DFT results

According to DFT (r2SCAN), a C–La defect pair (C_O–La_Al) in α-aluminum oxide in R-3c, no. 167 (charge 0, C1 symmetry, atom: the defect's C, with 1 O, 3 Al and 1 La as neighbours) has a largest wavenumber from the one-atom partial Hessian (rest of the lattice frozen) of 904 cm⁻¹, a middle principal Einstein frequency of the atom with the rest of the lattice held fixed of 769 cm⁻¹ and a lowest vibrational wavenumber from the single-atom partial Hessian (all other atoms frozen) of 615 cm⁻¹.

According to DFT (r2SCAN), interstitial Si (Si_i) in β-silicon nitride in P63/m, no. 176 (charge +3, Cs symmetry, atom: the defect's Si, with 3 N and 1 Si as neighbours) (remark: further local modes may be missing) has a largest wavenumber from the one-atom partial Hessian (rest of the lattice frozen) of 488 cm⁻¹, a middle principal Einstein frequency of the atom with the rest of the lattice held fixed of 419 cm⁻¹ and a lowest vibrational wavenumber from the single-atom partial Hessian (all other atoms frozen) of 310 cm⁻¹.

According to DFT (r2SCAN), a Sc–Si defect pair (Sc_Hf–Si_Hf) in monoclinic hafnia in P21/c, no. 14 (charge -1, C1 symmetry, atom: the defect's Si, with 4 O as neighbours) has a largest wavenumber from the one-atom partial Hessian (rest of the lattice frozen) of 629 cm⁻¹, a middle principal Einstein frequency of the atom with the rest of the lattice held fixed of 590 cm⁻¹ and a lowest vibrational wavenumber from the single-atom partial Hessian (all other atoms frozen) of 521 cm⁻¹.

According to DFT (r2SCAN), a N–P defect pair (N_O–P_Si) in low quartz (silica) (charge 0, C1 symmetry, atom: the defect's P, with 1 N and 3 O as neighbours) has a largest wavenumber from the one-atom partial Hessian (rest of the lattice frozen) of 836 cm⁻¹, a middle principal Einstein frequency of the atom with the rest of the lattice held fixed of 681 cm⁻¹ and a lowest vibrational wavenumber from the single-atom partial Hessian (all other atoms frozen) of 652 cm⁻¹.

At the DFT (r2SCAN) level, interstitial C next to interstitial C in 4H-SiC in P63mc (4H polytype, charge +2, Cs symmetry, atom: the other of the defect's two C, with 2 C and 2 Si as neighbours) shows a largest wavenumber from the one-atom partial Hessian (rest of the lattice frozen) of 1310 cm⁻¹, a middle principal Einstein frequency of the atom with the rest of the lattice held fixed of 871 cm⁻¹ and a lowest vibrational wavenumber from the single-atom partial Hessian (all other atoms frozen) of 384 cm⁻¹.

At the DFT (r2SCAN) level, an In–N defect pair (In_Si–N_Si) in diamond cubic silicon in Fd-3m, no. 227 (charge 0, C3v symmetry, atom: the defect's N, with 3 Si and 1 In as neighbours) shows a largest wavenumber from the one-atom partial Hessian (rest of the lattice frozen) of 512 cm⁻¹, a middle principal Einstein frequency of the atom with the rest of the lattice held fixed of 507 cm⁻¹ and a lowest vibrational wavenumber from the single-atom partial Hessian (all other atoms frozen) of 373 cm⁻¹.